Within HSE06 with spin–orbit coupling, MoCoB [Pnma] is found to have a undoped Seebeck coefficient (300 K) of 1 μV/K, a undoped Seebeck coefficient (600 K) of 5 μV/K and a undoped Seebeck coefficient (900 K) of 8 μV/K. Y2GeTaN5 [Cmc21] was studied in r²SCAN with spin–orbit coupling (remark: The undoped crystal's own electrons and holes change the coefficient by 10 μV/K or more up to 10¹⁸ per cm³ at 600 K and up to 10¹⁹ at 900 K, and the second set's often at heavier doping and lower temperature too. Those values, of which some even have their sign reversed, hang on the gap, and on giving electrons and holes the same relaxation time. r2SCAN usually makes a gap too narrow. HSE06 gives these bands a gap of 1.14 eV), where its undoped Seebeck coefficient (300 K) equals -397 μV/K, its undoped Seebeck coefficient (600 K) equals -243 μV/K and its undoped Seebeck coefficient (900 K) equals -203 μV/K.